DFT results

Compound; Space group; System; Method; Remark; Result
heavily doped Ge (Fd-3m) with P substituting for 1.56% of the host atoms (6.8×10²⁰ cm⁻³); -; periodic array of neutral dopants, at the undoped r2SCAN lattice, no spin-orbit coupling, conduction band edge taken at L; TASK on r2SCAN geometries; not checked against measurements; "Γ-valley offset from the conduction band edge in the undoped material -0.077 eV; change with doping in the energy of the zone-centre valley relative to the conduction band edge -0.011 eV; undoped-host conduction valley offset from the CBM at 0.81 along Γ→X 0.439 eV; change in E_valley − Ec on doping for the conduction valley at k = 0.81 ΓX -0.010 eV"
zinc-blende Al₀.₆₇Sc₀.₃₃N co-doped with 8.33% Mg on the cation sublattice and 8.33% O on the anion sublattice; -; stress-free, one quasi-random Al28Sc16Mg4N44O4 cell; r2SCAN+rVV10; -; "ECN of N 3.8; d_mean(N), bond length 1.955 angstrom; ECN of O 3.8; d_mean(O), bond length 1.990 angstrom"
an extra Al atom in amorphous TaC; -; relaxed from the largest voids, mean over sites; PBEsol on r2SCAN geometries; "the same calculation in r2SCAN missed its lab check; a learned potential made the glass; the glass settled further at some sites; other atoms move most in some hops; single hops understate the barrier to diffusion"; "minimum migration energy for one hop 1.79 eV; dissolution energy at the saddle point of the lowest-barrier hop, relative to bulk Al 1.05 eV"
amorphous hydrogenated silicon carbonitride (a-SiCN:H) containing 39 at.% hydrogen (Si₃₆N₂₂C₂₈H₅₄ model); -; reaction Si-H + HBr → Si-Br + H2 of one molecule with one Si-H bond, at one 1.49 Å bond picked as typical, with the attacked Si bonded to 2 H and 2 C, and the leaving H to 1 Si; PBE0-D3(BJ) on r2SCAN+rVV10 geometries; "the same calculation in r2SCAN+rVV10 missed its lab check on reaction energies; the glass is a bond-switching model"; energy change on reaction (starting from the free gas and the empty glass, by-product lost to the gas phase, negative if energetically favoured) -0.89 eV
gaseous InMe(hfac)⁻; -; singlet, anion of: (hexafluoroacetylacetonato)(methyl)indium; ωB97X-D3(BJ); -; "In–C distance (center to ligand) 2.258 angstrom; In–O distance (center to ligand) 2.541 angstrom; θ(C–In–O) 85 degrees; θ(O–In–O) 72 degrees"
a-InGaZnO₄ model prepared by cooling at 3 K/ps; -; "O atom (bonded to 3 In and 1 Ga; 4.00 Å from the defect) at interstitial H (charge -1; as H on metal; nearest metals Ga at 1.7 Å, Zn at 1.9 Å, Ga at 2.4 Å, Ga at 2.6 Å and Ga at 3.2 Å)"; LAK on r2SCAN geometries; "such values missed their lab check; a learned potential made the glass; usually not the lowest form at this charge"; oxygen-17 quadrupolar coupling C_Q -2.52 MHz
argutite (GeO₂); -; S_{O}, neutral; r2SCAN; -; S displacement from the ideal lattice site 0.29 angstrom
the gas-phase dissociative electron attachment e⁻ + TeCl3 → TeCl2⁻ + Cl; -; -; ωB97M-V//ωB97X-D3(BJ); not checked against measurements; thermochemical onset at 0 K -1.14 eV
hydrogen interstitial (H_i) in a-In-Ga-Zn-O with In:Ga:Zn = 3:1:1; -; 168-atom sample no. 2; DD-PBE0; "a learned potential made the glass; not checked against measurements"; "depth of the (+1/-1) level below the conduction band edge with each charge state at its most stable site and only the hydride counted at -1 -0.75 eV; thermodynamic (+1/-1) level measured downwards from the conduction band minimum, with the site optimized separately for each charge state -0.60 eV"
surface reaction CH₂CNHC_ads → CH₂CNC_ads + H_ads on single-crystal Rh(111); -; -; r2SCAN+rVV10//rev-vdW-DF2; "not checked against measurements; the slab's lower magnetic state isn't used"; reaction energy for separately adsorbed reactants and products -0.09 eV
Ga-substituted m-phase Hf₀.₅Zr₀.₅O₂ (P21/c) with a Ga cation fraction of 6.25% and a compensating O-vacancy fraction of 1.56%; -; clamped to the polar phase's (111) plane at +2% biaxial strain, in its own lowest orientation, one quasi-random Hf15Zr15Ga2O63 cell; r2SCAN+rVV10; -; "ECN of Ga 5.0; d_mean(Ga), bond length 1.985 angstrom; ECN of Hf 6.6; d_mean(Hf), bond length 2.121 angstrom; ECN of Zr 6.6; d_mean(Zr), bond length 2.132 angstrom"
aqueous cleavage of the Si-O bond of Si(OH)3-OAl(OH)3⁻ (a cluster model of a silicate of Al) by acid hydrolysis with H3O⁺; -; 3 further explicit waters, etchant at 1 mol/L, associative path; ωB97M-V/SMD//B3LYP-D4; "this method missed its lab check; includes the metal's uptake of water; the metal may hold too few waters; forms with a further bridge, which can be much lower, were left out"; electronic energy of the product complex relative to the isolated reactants -71.2 kJ/mol
SiO₂(101) surface (α-cristobalite) bearing 4.9 OH/nm² as single silanols; -; "reaction O-SiMe3* + ZrCl4 → O-ZrCl3* + SiMe3Cl (inhibitor's displacement; following O-H* + SiMe3(NMe2) → O-SiMe3* + HNMe2; the grafted Si is bonded to one O of the surface), 1.63 nm² cell"; transition-state theory on r2SCAN+rVV10; "not checked against measurements; a higher saddle may lie on the way"; log₁₀ of the first-order rate constant for reaction from the adsorbed state, in s⁻¹, at 400 °C -2.5
oxygen interstitial (O_i) in a-In-Ga-Zn-O with In:Ga:Zn = 3:2:1; -; at a site where it rests at charge 0 as a peroxide ion, with O bonded to In at 2.11 Å, In at 2.34 Å, In at 2.56 Å, and O bonded to In at 2.17 Å, In at 2.26 Å, In at 2.31 Å; DD-PBE0; "a learned potential made the glass; not checked against measurements, and a related check on crystals missed; a single hole may be bound too weakly; one site in one model; includes a lasting rearrangement of the glass"; effective Hubbard correlation energy U of the defect -0.72 eV
SnF4(001); -; ligand transfer F* + Al(CH3)3 → CH3* + AlF(CH3)2, which hands CH3 to a top Sn atom (originally bonded to 6 F), 1.65 nm² cell; rev-vdW-DF2//r2SCAN+rVV10; "not checked against measurements; its electronic state is in doubt"; initial-state adsorption energy E_ads (negative values indicate binding) -0.67 eV
amorphous In-Ga-Zn oxide (In:Ga:Zn = 4:2:3); -; "O atom (bonded to 3 In; 2.13 Å from the defect) at interstitial H (charge -1; as a hydroxyl; nearest metals In at 2.6 Å, In at 2.7 Å, In at 3.0 Å, Zn at 3.0 Å and In at 3.2 Å)"; HSE06 on r2SCAN geometries; "such values missed their lab check; a learned potential made the glass; metals trap two of the electrons, and in HSE06 such forms are almost never as stable as charge +1"; oxygen-17 quadrupolar coupling C_Q 4.52 MHz
gas-phase reaction As(NEt2)3 → AsH(NEt2)2 + EtN=CHMe; -; -; PBE0-D3(BJ); not checked against measurements; "single-step enthalpy barrier at 298 K 294.5 kJ/mol; molar entropy of activation for one step at 298 K and 1 bar -9 J/(mol K)"
N_O in amorphous In-Ga-Zn-O (In:Ga:Zn = 5:1:3); -; at an O site originally bonded to Ga at 1.88 Å, In at 2.16 Å, In at 2.18 Å, In at 2.23 Å, Fermi level at the conduction band minimum, against ½N2 and ½O2; HSE06; "a learned potential made the glass; not checked against measurements, and a related check on crystals missed; one site in one model"; "defect formation energy E^f[X^q] for q = +1 5.52 eV; defect formation energy E^f[X^q] for q = -1 4.65 eV"
Mo(110) at a terrace loading of 3.6 Br/nm²; -; etch step *MoBr + *Br → MoBr2(g) (the Mo is an adatom, and takes Br from the terrace), 1.12 nm² cell; r2SCAN+rVV10; "not checked against measurements; the open-shell product is less sure"; "ΔEr for forming the separated products 5.95 eV; ΔE_des of the gaseous product 5.92 eV"
TiN(100) (clean surface); -; reaction Hf(NEtMe)4 → Hf(NEtMe)3* + NEtMe* (Hf(NEtMe)4 = tetrakis(ethylmethylamido)hafnium), 1.16 nm² cell; r2SCAN+rVV10; crowded by its periodic images; "QTAIM charge of the reacting Hf atom at the transition state 2.26 e; QTAIM charge of the reacting N atom at the transition state -1.19 e"
adsorbed Rh cluster of 6 atoms on fluorinated alpha-Al₂O₃ (0001) having 15.3 F/nm² in bridging positions; -; lowest form found, unreacted with the surface; PBEsol; "the same calculation in r2SCAN+rVV10 missed its lab check; its magnetic state differs between methods"; "energy gain per atom on clustering of isolated adatoms (positive if clustering is favourable) 3.63 eV; per-atom energy with the bulk metal as zero 3.03 eV; per-atom atomization energy of the supported cluster, to free atoms and the bare surface 3.64 eV; energy cost of dividing into two surface-bound clusters with 4 and 2 atoms 5.45 eV; energy cost of dividing into two surface-bound clusters with 3 and 3 atoms 5.84 eV"
gas-phase reaction Nb(vinyl)F4 → NbF4 + vinyl; -; -; a collision-limit estimate on r2SCAN-D4//PBE0-D3(BJ); not checked against measurements; "upper-limit estimate of log10(k∞ / s⁻¹) at T = 200 °C -9.9; upper-limit estimate of log10(k∞ / s⁻¹) at T = 300 °C -4.9; upper-limit estimate of log10(k∞ / s⁻¹) at T = 400 °C -1.3"
AlCl3 adsorbed on GaN(0001), with H on three in four of the top Ga atoms; -; coverage 0.95 per nm², intact; HSE06-D3//r2SCAN+rVV10; "not checked against measurements; partly dissociated, with a bond stretched by over 18%; the slab has an unscreened polarization field; counts from the monomer, though the vapour can be largely dimers; a bond of the surface opens"; adsorption energy (negative if bound) -2.57 eV
C; Fd-3m; In on C's site, charge -1, no free-carrier scattering, 1e20 defects/cm³; PBEsol (partly with r2SCAN force constants) + T-matrix and Boltzmann transport; "the same calculation in r2SCAN missed its lab check on dopants that give free carriers; from a small supercell, whose images affect the defect strongly"; "suppression of the phonon thermal conductivity at room temperature 80 %; increase in inverse thermal conductivity at room temperature 1.7 m K/kW"